Calculated properties

Calculations on PdSi2P3 (Imm2) (lattice fixed to that of NiSi2P3) with GGA-PBEsol yield a density of states within about 0.2 eV of the Fermi energy of 0.135 states/eV per atom, an orientationally averaged unscreened plasma frequency of 2.299 eV and a directionally averaged resistivity–mean free path product of 50.86 10⁻¹⁶ Ω m².